Within HSE06, C on Al's site next to Si on Al's site in α-Al2O3 (R-3c) (charge +1, spin 1/2, about C3 symmetry, nucleus: Al with 6 O at 1.84 to 1.97 Å, 2.84 Å from the atom with the most spin, mean of 3 alike) is found to have an e²qQ/h of ²⁷Al of 5.80 MHz, a ηQ of 0.42 and a Voronoi spin population of the atom of 0.001 electrons.
Within HSE06, Sb on N's site in wurtzite AlN (P63mc) (charge +2, spin 1, about Cs symmetry, nucleus: Al with 3 N at 1.85 to 1.86 Å and 1 Sb at 2.44 Å, 2.44 Å from the atom with the most spin) is found to have an e²qQ/h of ²⁷Al of 11.5 MHz, a ηQ of 0.35, a Voronoi spin population of the atom of 0.034 electrons, a s contribution to the site's PAW-sphere spin magnetisation of -0.001 electrons, a l = 1 component of the spin population in the atom's PAW sphere of 0.004 electrons and a d-projected spin magnetization within the atom's PAW sphere of 0.005 electrons.